DFT results

DLPNO-CCSD(T)/CBS//B3LYP-D4 plus ωB97M-V/SMD solvation with no outer waters and a literature proton hydration energy run on the aqueous equilibrium [AsCl2(OH)] + Cl⁻ + H⁺ ⇌ [AsCl3] + H2O (remark: not checked against measurements, and ωB97M-V/SMD's mean absolute error on binding constants is 8.1 log units) finished: log10 of the equilibrium constant at 25 °C = 3.3
ωB97M-V/SMD//B3LYP-D4 with 12 explicit outer waters run on the aqueous equilibrium [GeCl(OH)3] + Cl⁻ + H⁺ ⇌ [GeCl2(OH)2(H2O)] (remark: not checked against measurements, and ωB97M-V/SMD's mean absolute error on binding constants is 1.8 log units) finished: log10 of the equilibrium constant at 25 °C = -3.2, standard Gibbs energy of reaction at 25 °C = 18.4 kJ/mol
DLPNO-CCSD(T)/CBS//B3LYP-D4 plus ωB97M-V/SMD solvation with no outer waters run on reaction [ReO2F3(HF)] + HF ⇌ [ReOF5(H2O)] in aqueous solution (remark: not checked against measurements, and ωB97M-V/SMD's mean absolute error on binding constants is 8.1 log units) finished: log10 of the equilibrium constant at 25 °C = -20.1
DLPNO-CCSD(T)/CBS//B3LYP-D4 plus ωB97M-V/SMD solvation with no outer waters run on the aqueous equilibrium [WO2(OH)2(H2O)2] + C3H6O3 ⇌ [WO(C3H4O3)(OH)2(H2O)] + 2 H2O, ligand, in any protonation state: L-lactate (remark: not checked against measurements, and ωB97M-V/SMD's mean absolute error on binding constants is 8.1 log units) finished: log10 of the equilibrium constant at 25 °C = 2.4
PBE0-D3(BJ)/SMD//B3LYP-D4 with 12 explicit outer waters run on solution-phase reaction HF + [SnF4(OH)2]²⁻ → H2O + [SnF5(OH)]²⁻ (solvent: water) (remark: not checked against measurements, and ωB97M-V/SMD's mean absolute error on binding constants is 1.8 log units) finished: log10 of the equilibrium constant at 25 °C = 4.6
r2SCAN-D4/SMD//B3LYP-D4 with 12 explicit outer waters run on [ReO3(OH)(H2O)](aq) + H2O2(aq) = [ReO2(O2)(OH)(H2O)](aq) + H2O, ligand, in any protonation state: peroxide (remark: not checked against measurements, and ωB97M-V/SMD's mean absolute error on binding constants is 1.8 log units; a species may have a lower form; a species often fell apart among outer waters) finished: log10 of the equilibrium constant at 25 °C = -0.6
ωB97M-V/C-PCM//B3LYP-D4 with no outer waters run on the aqueous equilibrium [TeO(OH)5]⁻ + H4SiO4 ⇌ [TeO(H3SiO4)(OH)4]⁻ + H2O, ligand, in any protonation state: silicate (remark: not checked against measurements, and ωB97M-V/SMD's mean absolute error on binding constants is 8.1 log units) finished: log10 of the equilibrium constant at 25 °C = 3.9
r2SCAN-D4/SMD//B3LYP-D4 with 12 explicit outer waters run on aqueous speciation reaction [Ti(OH)4(H2O)2] + Br⁻ + H⁺ = [TiBr(OH)3(H2O)2] + H2O (remark: not checked against measurements, and ωB97M-V/SMD's mean absolute error on binding constants is 1.8 log units) finished: log10 of the equilibrium constant at 25 °C = -3.9